Cl-covered Ru(0001) (6.0 Cl atoms per nm² on the terrace), etch step *RuO3 + *Cl → RuO3Cl(g) (the Ru is an adatom, and takes Cl from the terrace), 1.01 nm² surface cell; rev-vdW-DF2//r2SCAN+rVV10 (remark: not checked against measurements; a higher saddle may lie on the way; the saddle may be that of another motion); activation energy 0.85 eV
clean Cu(111), reaction toluidine → C7H8N* + H* (by N-H scission; toluidine = p-toluidine), at a gas pressure of 10 Pa, in a 0.88 nm² simulation cell; transition-state theory on optB88-vdW//r2SCAN+rVV10 (remark: r2SCAN+rVV10 missed its lab check on sticking probabilities; assumes that the H is carried off); log10 of the net turnover frequency in s⁻¹ at 150 °C, neglecting competing reactions -5.6; log10 of the net turnover frequency in s⁻¹ at 250 °C, neglecting competing reactions -4.8; log10 of the net turnover frequency in s⁻¹ at 350 °C, neglecting competing reactions -4.2; log10 of the net turnover frequency in s⁻¹ at 450 °C, neglecting competing reactions -3.7
gas-phase reaction [BH2(OtBu)]2 → 2 BH2(OtBu); ωB97M-V//PBE0-D3(BJ) (remark: not checked against measurements); ΔH_diss(298 K) 50.4 kJ mol⁻¹; reaction Gibbs free energy at 298 K and 1 bar -11 kJ mol⁻¹; reaction Gibbs free energy at 500 K and 1 bar -56 kJ mol⁻¹; reaction Gibbs free energy at 700 K and 1 bar -99 kJ mol⁻¹
MoP (P6̄m2, No. 187), freestanding 0.8-nm-thick (0001)-oriented thin film, 5-layer slab, P-terminated on both sides; PBEsol + non-self-consistent spin-orbit coupling on rescaled r2SCAN geometries; DOS at E_F 1.08 states/(eV atom)
Br/Ag(100) with 12.0 Br atoms nm⁻² adsorbed on the originally clean surface, removal of one surface atom as Ag(g), 1.33 nm² surface cell; RPBE//r2SCAN+rVV10 (remark: not checked against measurements; a rebuilt layer, which a real surface needn't reach; an upper bound); energy required for removal at the least strongly held site found, any ligands being taken from the surface 1.83 eV
clean W(110), reaction HfCp(NMe2)3 → C11H22HfN3* + H* (by C-H scission; HfCp(NMe2)3 = (cyclopentadienyl)tris(dimethylamido)hafnium) at a full inhibitor layer of hexafluoroacetylacetone (enol) (bound by Hhfac → C5HO2F6* + ½ H2; 2.0 per nm²), at a gas pressure of 10 Pa, in a 1.48 nm² simulation cell; transition-state theory on optB88-vdW//r2SCAN+rVV10 (remark: not checked against measurements; a product has no bond to the surface, and might desorb; assumes that the H is carried off; with estimated vibrations); log10 of the net turnover frequency in s⁻¹ at 150 °C, neglecting competing reactions 1.1; log10 of the net turnover frequency in s⁻¹ at 250 °C, neglecting competing reactions -0.5; log10 of the net turnover frequency in s⁻¹ at 350 °C, neglecting competing reactions -1.5
the gas-phase dissociation SnCp⁺ → Sn⁺ + Cp; ωB97M-V//ωB97X-D3(BJ) (remark: not checked against measurements); dissociation energy at 0 K 4.27 eV
amorphous SiO2 with 4.1 OH per nm², etch step (*O)Si(OH)3 + H2O(g) → *OH + Si(OH)4(g) (H2O breaking the last Si-O back bond, with a neighbouring group of the surface as the proton's relay; once the site has reacted with 2 H2O), at the Si that starts bonded to O at 1.61, O at 1.61, O at 1.63 and O at 1.65 Å, whose 1.63 Å bond breaks, 1.45 nm² cell; RPBE//r2SCAN+rVV10 (remark: r2SCAN+rVV10 missed its lab check on barriers; one patch of a glass that a learned potential made; one site of one small amorphous model; the surface is metastable, as it has a lower form); forward barrier from the adsorbed state 1.68 eV; transition-state energy relative to the separated reactants 1.54 eV; reverse barrier from the adsorbed products 1.59 eV; overall energy barrier (largest increase from any state to a subsequent one, including desorption) 1.68 eV